Computed values

crystal	symmetry	functional	result	observed
Ca3Ge2	#148	DFT (r2SCAN)	net magnetization 0.00 μB per atom	-
Rb5LaBi4Te10	C2/m	hybrid DFT (HSE06)	calculated energy gap including spin-orbit interaction 1.20 eV	-
NiSiP	#198	DFT (r2SCAN)	mass per unit volume 4.67 g/cc; energy above the convex hull of competing phases 269 meV per atom; E_coh 4.37 eV atom⁻¹; DOS at EF 0.59 per eV per atom	-
ZnSc3GaAl2O10	Cm	DFT (r2SCAN)	bulk modulus B0 187 GPa	-
Mg3Sc5N7	#160	DFT (r2SCAN)	rigidity modulus 108 GPa; Young's modulus of elasticity 263 GPa	-
LaCo9Ge4	#140	DFT (r2SCAN)	rigidity modulus 52 GPa; Young's modulus of elasticity 140 GPa	-
ScPtAl	#62	DFT (r2SCAN)	E_form -1.23 eV atom⁻¹	-
Cs2S2	#55	r2SCAN+rVV10	mass per unit volume 4.07 g/cc; energy above the convex hull of competing phases -43 meV per atom; E_coh 3.09 eV atom⁻¹	Cs2S2 (Immm): density = 3.83 g/cm³